Simulation summary

crystal; space group; theory; result
titanium germanide TiGe2; Cmcm; DFT-r2SCAN; "elastic constant C44 84.2 GPa; elastic constant C55 101 GPa; elastic constant C66 71.9 GPa"
cesium iron molybdenum oxide CsFeMo2O8; P-3m1; r²SCAN+U; "first-order pressure coefficient of the electronic gap 22.9 meV/GPa; calculated volume deformation potential of the band gap aV -0.56 eV; calculated logarithmic volume derivative of the minimum direct bandgap -0.60 eV; volume scaling exponent of the magnetic moment 0.01; bulk modulus of elasticity 24.4 GPa"
SrCaMgAl intermetallic; F-43m; DFT-r2SCAN; "Im ε_inter at ħω = 0.5 eV 71; Im ε_inter at ħω = 0.75 eV 30; Im ε_inter at ħω = 1 eV 16; Im ε_inter at ħω = 1.25 eV 11; Im ε_inter at ħω = 1.5 eV 16; Im ε_inter at ħω = 2 eV 20"
manganese niobium oxide MnNbO3; P-1; r²SCAN+U; "elastic constant C45 6.6 GPa; elastic constant C46 2.8 GPa; elastic constant C56 6.5 GPa"
La3P2Se; Immm; r²SCAN+rVV10; "La–P nearest-neighbor distance 2.97 Å; La–Se nearest-neighbor distance 3.03 Å"
gold vanadium selenide Au3VSe4; P-43m; r²SCAN+rVV10 shifted to the HSE06 gap; "refractive index in the long-wavelength limit 3.06; high-frequency dielectric constant 9.36; n at 589 nm 4.74; E_onset (direct absorption, α = 1/μm) 1.73 eV; calculated excess of the optical onset over the energy gap 0.34 eV; E_onset (direct absorption, α = 10/μm) 2.11 eV"
cesium cerium iron oxide Cs2CeFe2O6; R-3m; r²SCAN+U; "number of electrons in occupied 5p states per Cs atom 5.9; barycentre of the filled part of the Cs 5p band referenced to the valence band edge Ev -7.21 eV; number of electrons in occupied 5d states per Ce atom 1.5; barycentre of the filled part of the Ce 5d band referenced to the valence band edge Ev -2.85 eV; number of electrons in occupied 4f states per Ce atom 0.9; barycentre of the filled part of the Ce 4f band referenced to the valence band edge Ev -1.47 eV"
Ca2Pt2ZnSn3 intermetallic; Cm; DFT-r2SCAN; "elastic constant C11 107 GPa; elastic constant C12 49.0 GPa; elastic constant C13 36.8 GPa; elastic constant C22 142 GPa; elastic constant C23 83.1 GPa; elastic constant C33 104 GPa"
lanthanum nickel oxide LaNiO3; P4/mbm; r²SCAN+U; "elastic constant C11 316 GPa; elastic constant C12 131 GPa; elastic constant C13 108 GPa; elastic constant C33 295 GPa; elastic constant C44 91.0 GPa; elastic constant C66 104 GPa"
RbMgInAs2; C2/m; r²SCAN + SOC; "VB spin splitting 0.00 meV; VB spin-splitting coefficient α 0.00 eV Å; conduction-band spin splitting 0.00 meV; k-linear conduction-band spin-splitting coefficient 0.00 eV Å"
Ba3Sn5 intermetallic; Cmcm; DFT-r2SCAN; "unscreened intraband plasma energy 2.09 eV; smallest eigenvalue of the unscreened plasma frequency tensor 1.80 eV; first (lowest) plasmon energy 10.81 eV; solar absorptivity of the opaque material 53 %; VLT (10 nm film) 23 %; hyperbolic bandwidth 0.00 eV"
calcium palladium telluride CaPdTe; P63mc; DFT-r2SCAN; "solar absorptivity of the opaque material 62 %; VLT (10 nm film) 27 %; hyperbolic bandwidth 0.00 eV; ⟨ε2^inter⟩ (800–2500 nm) 3.0"
MnInAlS4; Imma; r²SCAN + SOC; "anisotropy constant K 0.039 MJ/m³; magnetic anisotropy ΔE 0.034 meV per magnetic atom"
lanthanum palladium germanide La3Pd2Ge4; C2/m; DFT-r2SCAN; "ε′(633 nm) 4.0; Im(ε) at 633 nm 14"
PdCu2GeS4; I-42m; DFT-r2SCAN; "Im ε_inter at ħω = 0.5 eV 41; Im ε_inter at ħω = 0.75 eV 19; Im ε_inter at ħω = 1 eV 12; Im ε_inter at ħω = 1.25 eV 6.0; Im ε_inter at ħω = 1.5 eV 6.1; Im ε_inter at ħω = 2 eV 2.8"
FeAgSi2O6; C2/c; DFT-HSE06; calculated smallest direct band-gap energy Eg,dir 3.33 eV